Calculated properties

crystal, space group, system, theory, remark, result
ordered HfS1.2Se0.8, C2/m, "ultrathin sheet, number of layers: 2", r2SCAN+rVV10, -, harmonic mean of the directional hole effective masses 0.233 m_e
La4Se3SO4, Cm, -, vdW-DF2, doubtful, harmonic mean of the directional hole effective masses 0.575 m_e
HfZr3Se4H8, R3m, -, TASK, -, harmonic mean of the directional hole effective masses 4.078 m_e
Sb4SiS8, F-43m, -, PBEsol, -, harmonic mean of the directional hole effective masses 0.630 m_e; modulus of rigidity (Hill average) 6.47 GPa; Young's modulus E in the Hill approximation 18.45 GPa; elastic constant C11 55.63 GPa; elastic constant C12 34.55 GPa; elastic constant C44 4.61 GPa
Al5GaSi6P6, Cm, -, LDA, -, harmonic mean of the directional hole effective masses 0.303 m_e
RbVCl6, C2/m, -, r2SCAN, doubtful, harmonic mean of the directional hole effective masses 3.317 m_e
Ga2BAs2Sb, Imm2, -, BLYP, -, harmonic mean of the directional hole effective masses 0.109 m_e
GaGeO3, P-31m, -, HSE06, -, harmonic mean of the directional hole effective masses 0.802 m_e
Cd2Hg2ZnSe5, Cm, -, r2SCAN, -, harmonic mean of the directional hole effective masses 0.114 m_e
GaSF, R3m, -, rVV10, -, harmonic mean of the directional hole effective masses 1.569 m_e
Pb2Hf5ZrO14, Pm, -, PBEsol, -, harmonic mean of the directional hole effective masses 2.149 m_e; excess enthalpy over a mechanical mixture of P21/m PbZr3O7 and P21/m PbHf3O7 -0.473 meV atom⁻¹
Pb6Se5Te, P-3m1, -, r2SCAN, doubtful, harmonic mean of the directional hole effective masses 0.141 m_e
CsAg2BrCl2, Cmcm, -, PBEsol, -, harmonic mean of the directional hole effective masses 1.397 m_e; excess enthalpy over a mechanical mixture of Cmcm CsAg2Br3 and Cmcm CsAg2Cl3 -2.954 meV atom⁻¹
SiGeC3, Cm, -, r2SCAN, -, harmonic mean of the directional hole effective masses 0.377 m_e; excess enthalpy over a mechanical mixture of Cm Si2C3 and Cm Ge2C3 -1.120 meV atom⁻¹
Pb5SSe2Te2, C2/m, -, WC, doubtful, harmonic mean of the directional hole effective masses 0.129 m_e
MgCd2SSe2, Imm2, -, r2SCAN, doubtful, harmonic mean of the directional hole effective masses 0.406 m_e
Mg2AgAlS4, I-42m, -, vdW-DF3-opt2, -, harmonic mean of the directional hole effective masses 1.721 m_e
MgGaAlSeS2Te, P1, -, PBEsol+D3(BJ), doubtful, harmonic mean of the directional hole effective masses 0.420 m_e
tetragonal calcium titanium oxide, I4/mcm, -, mBEEF, -, harmonic mean of the directional hole effective masses 1.880 m_e
ZnCd5Se3Te2S, Pm, -, r2SCAN, -, harmonic mean of the directional hole effective masses 0.248 m_e
Cr2Ga2SeS5, Cm, -, rev-vdW-DF2, -, harmonic mean of the directional hole effective masses 1.788 m_e; highest spin moment of any atom 2.875 Bohr magnetons; excess enthalpy over a mechanical mixture of Cmc21 CrGaSe3 and Cmc21 CrGaS3 4.638 meV atom⁻¹
CrSeI, P21/m, "sheet, 1 layer", TM, -, harmonic mean of the directional hole effective masses 1.420 m_e; highest spin moment of any atom 3.054 Bohr magnetons
HfSnO4, I41/amd, -, PBEsol, doubtful, harmonic mean of the directional hole effective masses 1.087 m_e
InSbSe3, Cmc21, -, SCAN, -, harmonic mean of the directional hole effective masses 0.428 m_e
Ba4O3, P-43m, -, AM05, doubtful: the gap is so narrow that the bands may be inverted, harmonic mean of the directional hole effective masses 0.513 m_e
indium(III) sulfide (In2S3), Pbam, "ultrathin sheet, number of layers: 2", r2SCAN+D3(BJ)-ATM, -, harmonic mean of the directional hole effective masses 0.584 m_e
CsZnAs, C2/m, -, r2SCAN+SOC, doubtful, harmonic mean of the directional hole effective masses 0.345 m_e
In4GaP4As, Imm2, -, AM05, -, harmonic mean of the directional hole effective masses 0.126 m_e
CsLiTlBi, R3m, -, optB88-vdW, -, harmonic mean of the directional hole effective masses 0.361 m_e
NbCoPb, F-43m, -, HISS, -, harmonic mean of the directional hole effective masses 0.528 m_e; modulus of rigidity (Hill average) 77.66 GPa; Young's modulus E in the Hill approximation 203.2 GPa; elastic constant C11 324.2 GPa; elastic constant C12 102.5 GPa; elastic constant C44 60.99 GPa
HfSSe, C2/c, -, rev-vdW-DF2, -, harmonic mean of the directional hole effective masses 0.395 m_e
ordered GaSe0.75S0.25, Cm, -, LDA, -, harmonic mean of the directional hole effective masses 0.271 m_e